formula  symmetry  case  method  surface energy [J m⁻²]
B1 KBr  -  (001)-oriented surface, 9.8 Å film  HSE06  0.11
monoclinic scandium sulfide Sc₂S₃  C2/c, #15  (010)-oriented surface, 10.8 Å film  r²SCAN  0.51